DFT results

a-SiO2 with an OH site density of 4.1 sites/nm², pyrrole adsorbed, slab cell with a surface area of 1.45 nm²; transition-state theory on HSE06-D3(BJ)//r2SCAN+rVV10 (remark: not checked against measurements; one patch of a glass that a learned potential made; the reference surface relaxed to a lower form; the slab has a lower form); Arrhenius parameter E_a of molecular desorption at 250 °C 0.85 eV; log10 of the first-order rate constant for molecular desorption in s⁻¹ at 150 °C 6.1; log10 of the first-order rate constant for molecular desorption in s⁻¹ at 250 °C 8.0; log10 of the first-order rate constant for molecular desorption in s⁻¹ at 350 °C 9.3; log10 of the first-order rate constant for molecular desorption in s⁻¹ at 450 °C 10.2
amorphous HfO2 with 6.7 OH per nm², tetrakis(dimethylamido)hafnium adsorbed on a full inhibitor layer of methoxytrimethylsilane (bound by SiMe3(OMe) + H* → SiC3H9* + CH4O; 2.5 per nm²), 1.19 nm² cell; transition-state theory on HSE06-D3(BJ)//r2SCAN+rVV10 (remark: not checked against measurements; one patch of a glass that a learned potential made; with estimated vibrations); Arrhenius parameter E_a of molecular desorption at 250 °C 0.91 eV; log10 of the first-order rate constant for molecular desorption in s⁻¹ at 150 °C 8.3; log10 of the first-order rate constant for molecular desorption in s⁻¹ at 250 °C 10.4; log10 of the first-order rate constant for molecular desorption in s⁻¹ at 350 °C 11.8
clean Ru(0001) surface, tetrakis(dimethylamido)titanium adsorbed on a full inhibitor layer of aniline (bound by aniline → C6H6N* + ½ H2; 1.9 per nm²), slab cell with a surface area of 1.57 nm²; transition-state theory on r2SCAN+rVV10 (remark: not checked against measurements; with estimated vibrations); Arrhenius parameter E_a of molecular desorption at 250 °C 0.87 eV; log10(ν_des / s⁻¹) for desorption of the intact molecule at 250 °C 18.8; log10 of the first-order rate constant for molecular desorption in s⁻¹ at 150 °C 8.4; log10 of the first-order rate constant for molecular desorption in s⁻¹ at 250 °C 10.4; log10 of the first-order rate constant for molecular desorption in s⁻¹ at 350 °C 11.8
a-Si3N4 with 4.3 NH2/nm² and 4.3 NH/nm², Mo(CO)6 adsorbed on a full inhibitor layer of benzenethiol (bound by PhSH + NH2* → C6H5S* + NH3; 3.4 per nm²), slab cell with a surface area of 1.16 nm²; transition-state theory on optB88-vdW//r2SCAN+rVV10 (remark: not checked against measurements; one patch of a glass that a learned potential made; the slab has a lower form; with estimated vibrations); Arrhenius parameter E_a of molecular desorption at 250 °C 0.47 eV; log10 of the first-order rate constant for molecular desorption in s⁻¹ at 150 °C 10.8; log10 of the first-order rate constant for molecular desorption in s⁻¹ at 250 °C 11.9; log10 of the first-order rate constant for molecular desorption in s⁻¹ at 350 °C 12.6
clean Mo(110) surface, MoCl5 adsorbed on a full inhibitor layer of butanethiol (bound by BuSH → C4H9S* + ½ H2; 5.9 per nm²), less one molecule per cell,, slab cell with a surface area of 1.54 nm²; transition-state theory on optB88-vdW//r2SCAN+rVV10 (remark: not checked against measurements; it binds more strongly between the inhibitors; the adsorbed precursor is ionized, so this holds only at about one per cell; with estimated vibrations); Arrhenius parameter E_a of molecular desorption at 400 °C 1.77 eV; log10 of the first-order rate constant for molecular desorption in s⁻¹ at 250 °C -0.2; log10 of the first-order rate constant for molecular desorption in s⁻¹ at 400 °C 3.6; log10 of the first-order rate constant for molecular desorption in s⁻¹ at 550 °C 6.0
clean W(110) surface, trimethylaluminium adsorbed on a full inhibitor layer of bis(dimethylamino)dimethylsilane (bound by SiMe2(NMe2)2 → SiC4H12N* + C2H6N*; 1.3 per nm²), less one molecule per cell,, slab cell with a surface area of 1.48 nm²; transition-state theory on rev-vdW-DF2//r2SCAN+rVV10 (remark: not checked against measurements; with estimated vibrations); Arrhenius parameter E_a of molecular desorption at 250 °C 1.90 eV; log10 of the first-order rate constant for molecular desorption in s⁻¹ at 150 °C -3.4; log10 of the first-order rate constant for molecular desorption in s⁻¹ at 250 °C 1.0; log10 of the first-order rate constant for molecular desorption in s⁻¹ at 350 °C 3.9
amorphous Al2O3 with 7.2 OH per nm², tricarbonyl(cycloheptatriene)molybdenum adsorbed on a full inhibitor layer of ethanol (bound by EtOH + OH* → C2H5O* + H2O; 5.4 per nm²), less one molecule per cell,, 1.11 nm² cell; transition-state theory on optB88-vdW//r2SCAN+rVV10 (remark: not checked against measurements; one patch of a glass that a learned potential made; the slab has a lower form; with estimated vibrations); Arrhenius parameter E_a of molecular desorption at 250 °C 1.12 eV; log10 of the first-order rate constant for molecular desorption in s⁻¹ at 150 °C 5.9; log10 of the first-order rate constant for molecular desorption in s⁻¹ at 250 °C 8.4; log10 of the first-order rate constant for molecular desorption in s⁻¹ at 350 °C 10.1